Q: What does DFT-r2SCAN give for a neutral In-on-P antisite (site 1 of 4) in InAl3P4 (R3m) (32-atom cell, from the pure elements) (remark: doubtful)?
A: The ΔE_f is 3.1 eV.